DFT results

According to PET-MAD-S 1.6 (machine-learned potential), tetragonal TiO₂ (titanium dioxide) [#137] (external pressure of 10 GPa) has an enthalpy relative to the P21/c structure of 79.25 meV/atom.